Calculated properties

alpha-cristobalite SiO2 (101) surface, single silanol coverage 4.9 /nm², reaction O-Mn(iPr-amd)* + H2S → O-Mn(SH)* + HiPr-amd (co-reactant's ligand exchange; following O-H* + Mn(iPr-amd)2 → O-Mn(iPr-amd)* + HiPr-amd; the grafted Mn is bonded to one O and one OH of the surface; iPr-amd = N,N'-diisopropylacetamidinato), 1.63 nm² supercell
functional: RPBE//r2SCAN+rVV10
remark: not checked against measurements
E_ads of the unreacted molecule (negative = bound): -0.11 eV
E(separated products) − E(separated reactants): -0.45 eV
reaction energy from separated reactants to separated products, best site found: -0.57 eV
energy of reaction from isolated reactants to adsorbed products, before any product desorbs: -0.89 eV
desorption energy of the gaseous product: 0.44 eV

Ge(111), with one F on each top Ge atom, etch step (*Ge)3GeF + MeOH(g) → (*Ge)3Ge(OCH3) + HF(g) (MeOH replacing F), 1.25 nm² cell
functional: ωB97M-V//r2SCAN+rVV10 with a CCSD(T) cluster correction
remark: not checked against measurements
adsorption energy E_ads prior to reaction, with negative values for exothermic adsorption: -0.67 eV
energy of reaction between the separated reactants and the separated products: -0.16 eV
energy of reaction from the isolated reactants to the adsorbed products, without desorption: -0.58 eV
product desorption energy: 0.41 eV

β-Si3N4(0001) with 6.0 NH2 and 6.0 NH per nm², reaction N-SiH2Cl* + H → N-SiH2* + HCl (ligand's removal by a hydrogen atom; following N-H* + SiH2Cl2 → N-SiH2Cl* + HCl; the grafted Si is bonded to one NH of the surface), 1.50 nm² cell
functional: rev-vdW-DF2//r2SCAN+rVV10
remark: not checked against measurements
E_ads of the unreacted molecule (negative = bound): -0.19 eV
E(separated products) − E(separated reactants): 0.21 eV
energy of reaction from isolated reactants to adsorbed products, before any product desorbs: 0.08 eV
desorption energy of the gaseous product: 0.13 eV

H-covered Si(001)-2×1, reaction GeH3SiH3(g) + H* → GeH3* + SiH4(g) (exchange with a surface group; the molecule's Ge atom gives one of its own H atoms to the leaving group, and takes the surface's) at a surface Si atom, 2.36 nm² cell
functional: HSE06-D3(BJ)//r2SCAN+rVV10 with a ωB97M-V cluster correction
remark: not checked against measurements
binding energy of the reactant to the surface (negative if bound): -0.50 eV
net energy change from isolated reactants to isolated products: -0.37 eV
E(adsorbed products before desorption) − E(separated reactants): -0.59 eV
desorption energy of the gas-phase product: 0.21 eV